Formula, Symmetry, Case, Theory, Result, measured
ZrIBr2, "Ama2, #40", -, rVV10, density of states within about 0.4 eV of the Fermi level 0.638 states/eV per atom, -
YNiP2, I-4m2, "As substituting for P, 1 in 18", GAM, substitution energy 0.56 eV, -
CoNi, "Pnma, #62", -, r²SCAN, net magnetic moment 1.30 μB per atom, "Co0.5Ni0.5 (alloy, Fm-3m): saturation moment per atom = 1.14 μB"
Ti2MoAu, Fm-3m, -, GGA-PBEsol, lowest optical phonon at the zone centre (negative if imaginary) 160.2 cm⁻¹, -
SrSnTeO6 (11-20) surface, "P312, #149", 5.3 Å film, GGA-PBEsol, surface energy 1.08 J/m², -
PtNi14Cu, "Amm2, #38", "V_{Ni}⁰ (site 5 of 7), 48-atom cell, from the pure elements", GGA-PBEsol, formation energy 1.70 eV, -
Nb4ZnSi, "P4/mcc, #124", "Al_{Si}, 1 in 4", SevenNet-0 (machine-learned potential), substitution energy 1.50 eV, -
YAgIn5, "P4/mmm, #123", -, GGA-PBEsol, density of states within about 0.4 eV of the Fermi level 0.421 states/eV per atom, -